Simulation summary

PBEsol predicts that Ca3BBiO3 (space group P63/mmc) (remark: without LO-TO splitting) has a highest zone-center phonon of 1256 cm⁻¹.
DD-r²SCANH predicts that KB2BiO6 (space group R-3) has a calculated band gap of 4.47 eV.
vdW-DF3-opt2 predicts that SiGe4C (space group P3m1) (3 GPa) has a calculated band gap of 0.00 eV.
vdW-DF3-opt1 gives Zr2N2O (space group I4/mmm) a calculated smallest direct gap of 1.926 eV.